First-principles data

bare Ru(0001) facet, reaction F* + H* → HF (ligand's removal by adsorbed hydrogen; following HF → F* + H*), 1.01 nm² cell | rev-vdW-DF2//r²SCAN+rVV10 (remark: not checked against measurements) | energy barrier 1.14 eV | reverse barrier from the adsorbed products 0.36 eV
β-Si3N4(0001) with 6.0 NH2 and 6.0 NH per nm², surface N atom (bonded to H and Si, and to Hf of the adsorbate; level with the adsorbate-free surface's top heavy atom) beside the adsorbed product of the step N-H* + N-HfCl3* → (N)2HfCl2* + HCl (earlier: HfCl4 binds at N-H and loses Cl as HCl), coverage 0.67 per nm² | r²SCAN+rVV10 (remark: the product may have lower forms) | r(N-H) 1.02 Å | r(N-Si) 1.73 Å | length of the N-Hf bond to the adsorbed species 2.05 Å
SiH3SiH2 adsorbed on the (10-12) facet of TaSi2 with Si as the terminating layer | optB88-vdW//rev-vdW-DF2 (remark: the same calculation in rev-vdW-DF2 missed its lab check) | ΔE_form (ref. SiH4(g) and H2(g)) -1.00 eV
free-standing (001) slab of polar orthorhombic (Pca21) HfO2 with 6 cation layers, polar axis c, with 1 × (NH2⁻ added on the positive face and H⁺ added on the negative face) per 26 Å² cell | r²SCAN+rVV10 (remark: the same calculation in HSE06 missed its lab check; sensitive to the arrangement of H; the k-mesh can miss a band edge) | bulk-based ionization potential (IP) of the positive polar face 5.58 eV | IE from the bulk valence band edge (P⁻ face) 6.87 eV
single Rh adatom at a B-type step on Rh(111) with Ag in every other edge site | GGA-PBEsol (remark: the same calculation in r2SCAN+rVV10 missed its lab check on metal adatoms; the added element's arrangement is assumed; one such structure, met by chance) | ΔE_ads relative to the free atom, after incorporation into or rearrangement of the surface -6.719 eV
molybdenum disilicide (MoSi2) (I4/mmm), free-standing 1.02 nm diameter [001] nanowire, 48 atoms per repeat, as Mo16Si32, 300 K, current along the wire | r²SCAN (remark: not checked against measurements; the k-mesh may miscount a channel) | Sharvin conductance 5.04 G₀ | ballistic conductance per unit cross-sectional area 0.476 ×10¹⁵ S/m² | ratio of ballistic conductance per cross-sectional area to that of the bulk 3.97 | σ/σ_bulk in the constant relaxation time approximation with τ = τ_bulk 2.75
Ia-3 phase of In2O3 with aluminum incorporated at 3.12% of its indium sites (9.5×10²⁰ dopants per cm³), periodic array of neutral dopants, site beside 6 O, at the undoped r2SCAN lattice, site symmetry -3, no spin-orbit coupling | TASK on r²SCAN geometries (remark: not checked against measurements; another form is close in energy, and other methods may prefer it) | calculated HOMO–LUMO gap of the doped supercell over the sampled k-points 2.654 eV
amorphous SiO2 with 4.1 OH/nm², (1,3-cyclohexadiene)(p-cymene)ruthenium adsorbed on a full inhibitor layer of acetic acid (bound by AcOH + OH* → C2H3O2* + H2O; 3.4 per nm²), 1.45 nm² cell | rev-vdW-DF2//r²SCAN+rVV10 (remark: not checked against measurements; one patch of a glass that a learned potential made; the slab has a lower form) | ΔE_ads for the molecularly adsorbed state (negative = stable) -0.76 eV